DFT results

Q: What does r2SCAN+rVV10 give for a polar o-phase (Pca21) Hf₀.₅Zr₀.₅O₂ (001) film with 6 layers of metal ions and vacuum on both sides (polar axis c, Hf and Zr in alternate planes, 1×2 cell, with 2 × (OH⁻ added on the positive face and H⁺ added on the negative face), doped with 1 Zn for Hf and 1 O vacancy per 53 Å² cell, dopants in the outermost cation layer at the polarization's positive face) (remark: this method missed its lab check; the doped film is only metastable; the doped film is only metastable with the dopants in the middle; includes a rearrangement of a face with the dopants in the middle)?
A: The segregation energy relative to the film midplane, with E_seg < 0 meaning segregation is favourable is -0.910 eV per Zn.

Q: What does PBEsol on HSE06 geometries give for the Mn_Al defect in w-AlN (charge +1, spin 3/2, about Cs symmetry, nucleus: N with 1 Mn at 1.87 Å and 3 Al at 1.93 to 1.95 Å, 1.87 Å from the atom with the most spin, mean of 2 alike)?
A: The ¹⁴N isotropic hyperfine coupling constant is -1.95 MHz, the dipolar hyperfine coupling T of ¹⁴N (A∥ = A_iso + 2T) is -1.53 MHz, the e²Qq/h (¹⁴N) is 1.75 MHz and the local spin population from Voronoi analysis is 0.016 electrons.